Computed values

Si–C bond cleavage by H3PO4 in the low-k organosilicate cluster model SiF3-CH3 in aqueous solution, 3 additional explicit water molecules, 1 M etchant, associative mechanism by r²SCAN-D4/SMD//B3LYP-D4 (remark: this method missed its lab check) → Gibbs energy of the intermediate relative to the separated reactants (adduct, 25 °C) 29.9 kJ/mol
Si-O scission by HOAc (aqueous, SiO2 modeled as the cluster Si(OSiH3)F2-OSiH3), 3 additional explicit water molecules, 1 M etchant, associative mechanism by ωB97M-V/C-PCM//B3LYP-D4 (remark: this method missed its lab check) → Gibbs energy of the intermediate relative to the separated reactants (adduct, 25 °C) 51.9 kJ/mol